DFT results

1. cubic strontium titanate (Pm-3m), +1.5% uniaxial deformation along [001]: rigid-ion Morse (force field) energy difference ΔE with respect to the unstrained lattice 1.382 meV atom⁻¹, uniaxial normal stress (compression negative) 2.408 GPa
2. SnSi2Ge3 (Imm2), -1% uniaxial strain along [010]: MACE-MPA-0 (machine-learned potential) energy difference ΔE with respect to the unstrained lattice 0.657 meV atom⁻¹, uniaxial normal stress (compression negative) -0.883 GPa
3. orthorhombic MoNbP3Ta (Amm2), -2% uniaxial deformation along [100]: PET-MAD-S 1.6 (machine-learned potential) energy difference ΔE with respect to the unstrained lattice 5.629 meV atom⁻¹, uniaxial normal stress (compression negative) -5.821 GPa
4. hexagonal indium nitride, +2.4% equibiaxial strain in (0001), other strain components zero: SCAN energy difference ΔE with respect to the unstrained lattice 15.80 meV atom⁻¹, mean in-plane stress σ∥ (positive = tensile) 7.555 GPa
5. trigonal AlGaN2 (P3m1), +4.5% isotropic strain within the (0001) plane: PBE+D3(BJ) (remark: doubtful: it includes the strain energy of another functional's geometry) energy difference ΔE with respect to the unstrained lattice 49.94 meV atom⁻¹
6. CdS (P63/mmc), +1% biaxial strain in the (11-20) plane: DFT (PBE) energy difference ΔE with respect to the unstrained lattice 1.224 meV atom⁻¹, mean in-plane stress σ∥ (positive = tensile) 0.952 GPa
7. tetragonal BaO6SrZr2 (P4/mmm), -2% isotropic strain within the (001) plane: rigid-ion Morse (force field) energy difference ΔE with respect to the unstrained lattice 17.20 meV atom⁻¹, mean in-plane stress σ∥ (positive = tensile) -9.977 GPa
8. trigonal AlGa5N6 (P31m), +4.5% isotropic strain within the (0001) plane: DFT (PBEsol) energy difference ΔE with respect to the unstrained lattice 54.90 meV atom⁻¹, mean in-plane stress σ∥ (positive = tensile) 16.26 GPa